First-principles data

formula & space group & case & functional & remark & result \\
\hline
clean (110) surface of molybdenum & - & reaction MoCl5 → MoCl4* + Cl* at a full inhibitor layer of benzotriazole (bound by benzotriazole → C6H5N3*; 2.0 per nm²), less one molecule per cell,, 1.54 nm² cell, gas at 10 Pa & transition-state theory on r²SCAN+rVV10 & not checked against measurements; an upper limit; other bonds change too; with estimated vibrations & log10 of the net rate per site in s⁻¹, ignoring competing reactions (250 °C) 4.1; log10 of the net rate per site in s⁻¹, ignoring competing reactions (400 °C) 4.1; log10 of the net rate per site in s⁻¹, ignoring competing reactions (550 °C) 4.0 \\
a 6-atom Re cluster on W(110) & - & unreacted with the surface & RPBE & the same calculation in r2SCAN+rVV10 missed its lab check & energy of the heaped or upright form less the flat-lying form 1.04 eV \\
Hf$_{2}$Si$_{2}$O$_{5}$N$_{2}$ in non-crystalline form & - & reaction Hf-N + H2O → Hf-OH + H-N of one molecule with one Hf-N bond, at one 2.01 Å bond picked for a low transition state, with the attacked Hf bonded to 3 O and 2 N, and the leaving N to 4 Hf at angles of 96°, 103° and 151° to the bond, in the product & r²SCAN+rVV10 & a learned potential made the glass; other bonds change too; the attacked bond doesn't fully break & distance from the attacked Hf to the leaving N 2.16 Å; distance from the attacked Hf to the molecule's O 2.13 Å; distance from the molecule's O to the transferred H 3.65 Å; distance from the leaving N to the transferred H 1.03 Å \\
charge-compensated Sr-doped tetragonal Hf$_{0.5}$Zr$_{0.5}$O$_{2}$ (P42/nmc) with Sr on 3.12% of cation sites and vacancies on 1.56% of O sites & - & clamped to the polar phase's (001) plane at 0% biaxial strain, in its own lowest orientation, one quasi-random Zr16Hf15SrO63 cell & r²SCAN & not checked against measurements; the tetragonal cell is distorted, and is tetragonal only on average & mean optical permittivity 4.81 \\
initially bare wurtzite ZnO(10-10) after O → 2 F substitution of 3.0 O per nm² & - & 1.34 nm² cell & r²SCAN+rVV10 & from a provisional projection & mean ICOHP of the intact back bonds to O before the modification (surface Zn bonded to 1 F of the added atoms) -2.12 eV; mean ICOHP of the intact back bonds to O after the modification (surface Zn bonded to 1 F of the added atoms) -2.15 eV \\
protolytic equilibrium [ZrF(OH)$_{3}$(H$_{2}$O)$_{2}$] ⇌ [ZrF(OH)$_{4}$(H$_{2}$O)]⁻ + H⁺ in aqueous medium & - & - & PBE0-D3(BJ)/SMD//B3LYP-D4 with 12 explicit outer waters & the same calculation in ωB97M-V/SMD missed its lab check; the method's mean absolute error on like measurements is 2.2 log units & pKa at 25 °C 2.8 \\
Si(100)-(2×1), with one Cl on each dimer atom & - & surface Si atom (bonded to Cl and 2 Si, and to C of the adsorbate; 1.8 Å below the adsorbate-free surface's top heavy atom) beside reacted benzaldehyde (inserted into a surface Si-Si bond), coverage 0.85 per nm² & r²SCAN on r²SCAN+rVV10 geometries & other products may be lower & Bader charge of Si (ground state) 1.32 e; Bader charge of Si (with the core hole, counting its charge) 0.18 e \\
cubic yttria & - & O-O pair (O$_{\mathrm{i}}$–O$_{\mathrm{i}}$), in its lowest form at each charge & HSE & the pair may not be bound; not checked against measurements & relaxation volume (charge +2, Fermi level at the valence band top) 19.7 Å³; relaxation volume (charge +2, Fermi level at the conduction band bottom) 29.0 Å³ \\
nitrogen-on-oxygen substitutional defect in amorphous indium-gallium-zinc oxide (In:Ga:Zn molar ratio of 4:1:1) & - & at an O site originally bonded to Ga at 1.85 Å, Ga at 1.87 Å, In at 2.13 Å, Fermi level at the conduction band minimum, against ½N2 and ½O2 & r²SCAN & a learned potential made the glass; not checked against measurements, and a related check on crystals missed; one site in one model & formation energy (charge +1) 5.44 eV; formation energy (charge -1) 4.35 eV \\
oxidative addition reaction Ir(acac)(CO)$_{2}$ + CH$_{3}$OH → IrH(CH$_{3}$O)(acac)(CO)$_{2}$ in the gas phase & - & acac: acetylacetonate & ωB97X-D3(BJ) & - & activation entropy at 298 K and 1 bar (from separated reactants, singlet path) -155.6 J/(mol K); zero-point contribution to the activation enthalpy (from separated reactants, singlet path) -8.6 kJ/mol \\
the gas-phase dissociative ionization e⁻ + TaO(OH)3 → TaO(OH)2⁺ + OH + 2 e⁻ & - & - & r²SCAN-D4//ωB97X-D3(BJ) & not checked against measurements & thermochemical threshold energy at 0 K 13.18 eV \\
Al(C$_{2}$H$_{5}$)$_{2}$Cl on the mixed aluminum/nickel-terminated NiAl (110) surface & - & - & detailed balance with unit sticking on optB88-vdW//rev-vdW-DF2 & the same calculation in rev-vdW-DF2 missed its lab check on binding energies & log10 of the desorption rate constant in s⁻¹ (200 °C) 3.1; log10 of the desorption rate constant in s⁻¹ (300 °C) 5.6; log10 of the desorption rate constant in s⁻¹ (400 °C) 7.3 \\
gaseous Mo(MeCp)(CO)(NO) & - & name: carbonyl(methylcyclopentadienyl)(nitrosyl)molybdenum & r²SCAN-D4//ωB97X-D3(BJ) & not checked against measurements & vertical electron affinity 1.18 eV; adiabatic electron affinity 1.49 eV; anion vertical detachment energy 1.96 eV \\
dimolybdenum nitride (Mo$_{2}$N) & I4$_{1}$/amd & aluminum atoms randomly occupying molybdenum lattice sites, 6.2 per 100 lattice sites, or 9% of the Mo sites & GGA-PBEsol & the perfect host distorts too; even the perfect host changes shape in PBEsol, so it may not keep this structure & root-mean-square displacement of the atoms from their lattice sites 0.08 Å; largest principal strain against the perfect crystal at equal volume (in any cell, uncertain by up to 2 points) 2.2 % \\
amorphous In-Zn oxide (In:Zn = 1:5) & - & Zn atom (bonded to 4 O at 1.90 to 2.01 Å), defect-free, quenched sample 1 & r²SCAN with semicore states & such values missed their lab check; a learned potential made the glass & quadrupole coupling C_Q of ⁶⁷Zn -13.6 MHz \\
gaseous BH2(NCO)⁺ & - & doublet, cation of: (isocyanato)borane & ωB97X-D3(BJ) & - & zero-point energy 0.812 eV; lowest harmonic wavenumber 90 cm-1; highest harmonic wavenumber 2408 cm-1 \\
SiH2I2 adsorbed on Si-terminated PtSi(011) (axes b < a < c) precovered with 3.8 CH2CHCH2 per nm² & - & 1.58 nm² cell & r²SCAN+rVV10//rev-vdW-DF2 & the same calculation in rev-vdW-DF2 missed its lab check on clean surfaces & adsorption energy (negative if bound) -0.58 eV \\
clean (0001) surface of ruthenium & - & tetrakis(dimethylamido)hafnium adsorbed on a full inhibitor layer of (dimethylamino)trimethylsilane (bound by SiMe3(NMe2) → SiC5H14N* + ½ H2; 1.9 per nm²), 1.57 nm² cell & optB88-vdW//r²SCAN+rVV10 & not checked against measurements & molecular adsorption energy (negative if bound) -0.85 eV \\
amorphous In-Ga mixed oxide with a molar In-to-Ga ratio of 1:5 & - & O atom (bonded to 3 Ga at 1.85 to 1.94 Å), defect-free, quenched sample 2 & r²SCAN & such values missed their lab check; a learned potential made the glass & quadrupole coupling C_Q of ¹⁷O 6.70 MHz; field-gradient asymmetry η 0.28 \\
atomic F adsorbed on Ir(211) precovered with 16.4 Si per nm² & - & 1.09 nm² cell & RPBE//rev-vdW-DF2 & the same calculation in rev-vdW-DF2 missed its lab check on clean surfaces; the surface itself rearranges; the layer is metastable & adsorption energy (negative if bound) -5.09 eV; change in adsorption energy from the clean surface (positive if weaker) -1.31 eV \\
one Xe atom on free-standing monolayer h-BN with a triangular nine-atom hole (six B and three N) whose 9 rim atoms each carry one H & - & - & r²SCAN+rVV10 & r2SCAN+rVV10 missed its lab check on the few such cases measured & energy relative to the free gas (at the transition state for passing through) 0.37 eV; adsorption energy (in its physisorption well, negative if bound) -0.198 eV; barrier to pass through the sheet from its physisorption well 0.56 eV \\
IGZO (InGaZnO$_{4}$) & P2/m & substitutional Sb impurity at the Ga site, Ga and Zn ordered in rows, charge +2, atom: Ga with 4 O at 1.86 to 1.95 Å, 3.2 Å from the defect & PBEsol ΔSCF on r²SCAN geometries & such values missed their lab check, which had only other elements & core-level Ga 2p binding-energy shift (relative to the perfect crystal) 0.99 eV \\
amorphous In-Ga mixed oxide with a molar In-to-Ga ratio of 1:2 & - & O atom (bonded to 1 In and 2 Ga at 1.81 to 2.13 Å) (the higher in coupling of 2 such), defect-free, quenched sample 1 & LAK on r²SCAN geometries & such values missed their lab check; a learned potential made the glass & quadrupole coupling C_Q of ¹⁷O 4.15 MHz \\
Cu adatom on Al(100) & - & - & transition-state theory on r²SCAN+rVV10 & this method missed its lab check on barriers & rate per path of hopping in the easiest direction (25 °C) 4.9e-07 s⁻¹; rate per path of hopping in the easiest direction (100 °C) 0.0032 s⁻¹; rate per path of hopping in the easiest direction (250 °C) 72 s⁻¹; rate per path of hopping in the easiest direction (400 °C) 19000 s⁻¹ \\